First-principles data

According to r2SCAN-D4//ωB97X-D3(BJ), the electron-induced dipolar dissociation of gaseous SiH<sub>3</sub>F into H⁻ and SiH<sub>2</sub>F⁺ (remark: not checked against measurements) has a minimum energy thermochemically required for the reaction at 0 K of 11.38 eV.